First-principles data

rev-vdW-DF2 gives the reaction Ru(C6H6)(chd)* → Ru(chd)* + C6H6* on Ru(0001) precovered with 3.8 NH per nm² (1.59 nm² cell, chd: 1,3-cyclohexadiene) (remark: this method missed its lab check on clean surfaces' barriers; the path may rise further; only an estimate, as no saddle converged) an activation barrier from the adsorbed reactant of 0.97 eV.
r2SCAN+rVV10//rev-vdW-DF2 gives the reaction Mo((CH3)3CN)(N(CH3)2)* → Mo((CH3)3CN)* + N(CH3)2* on Mo(111) (remark: the same calculation in rev-vdW-DF2 missed its lab check) an activation barrier from the adsorbed reactant of 0.85 eV.